First-principles data

formula  space group  system  method  remark  result  observed
gallium  R-3m  under 1 GPa pressure  LDA  -  density of electronic states g(E) within roughly 0.4 eV on either side of the Fermi level 0.269 states/eV per atom  -
Ca6LaSr3Ba2  I4mm  -  PBEsol  doubtful: the cell and its end members may not have kept one structure  mixing energy relative to BaSr2Ca3 and BaLa2Ca3 in the P4/mmm structure 10.32 meV per atom  -
Al2AgCo2  C2/m  -  HSE06  -  total magnetic moment per atom 0.73 μB per atom  -
Rb2LiYF6  Fm-3m  -  HSE06+BSE  -  binding energy E_bind of the lowest momentum-direct exciton 1.855 eV; lowest bright exciton energy 7.620 eV; n_BSE(589 nm) 1.562  -
Ba2HfZrSi2O10  P-1  -  vdW-DF  -  V/N 14.5 Å^3/atom  -
SnHfS4  P3m1  (0001)-plane biaxial strain: +1.5%  GW (G0W0@HSE06)  -  calculated energy band gap 2.32 eV  -
SnTaGe2  P3m1  -  r2SCAN  -  density of electronic states g(E) within roughly 0.4 eV on either side of the Fermi level 0.448 states/eV per atom  -
Mg5CdO6  P4/mmm  -  PBEsol  -  V/N 10.2 Å^3/atom  -
AuCoBa2N  P4/mmm  -  r2SCAN+rVV10  -  density of electronic states g(E) within roughly 0.2 eV on either side of the Fermi level 0.437 states/eV per atom  -
CdHgBeTe3  Imm2  -  HSE06  -  E_f -0.40 eV/atom  -
Y2PtTe  R-3m  -  SevenNet-0 (machine-learned potential)  without LO-TO splitting  highest phonon wavenumber at q = 0 (without LO–TO splitting) 152 cm⁻¹  -
PtNb  P4/nmm  -  PET-OMAD-S (machine-learned potential)  -  E_f -0.39 eV/atom  -
wurtzite zinc selenide  -  -4.5% (10-10) biaxial strain, out-of-plane dimension fixed  HSE06  -  calculated energy band gap 2.84 eV  unstrained ZnSe (wurtzite, P63mc): band gap = 2.83 eV (300 K, direct)
InAlAc2Te4  Pm  -  PET-OMat-S (machine-learned potential)  -  E_f -1.06 eV/atom  -
CdBe4S2Se3  Imm2  -1.5% uniaxial strain along [010]  PBEsol  -  static relative permittivity 8.9  -
Fr2AsCl5  I4mm  (001)-plane biaxial strain: +1.5%  HSE06  -  calculated min. direct gap 4.388 eV  -